DFT results

According to r2SCAN meta-GGA, neutral C on the P site (C_P) in Al1 C2 Nb4 P1 [P6̄m2, hexagonal] (32-atom supercell) has a mean outward displacement of first-shell atoms from the defect site of -0.127 Å and a max. displacement of host atoms of 0.128 Å.

According to mBEEF, a (100)-oriented slab of Ga1 In1 N3 Y1 (thickness: approx. 11 Å, indexing: ordered cell, substitution: Sb for outermost N) has a valence band maximum below the vacuum level of 4.49 eV.